DFT results

Task: estimate the r²SCAN result for a neutral In vacancy (next to 4 Ag and 8 In) in AgIn4 in I4/mmm (25-atom cell) (remark: doubtful).
Answer: density of electronic states g(E) within roughly 0.4 eV on either side of the Fermi level 0.407 states/eV per atom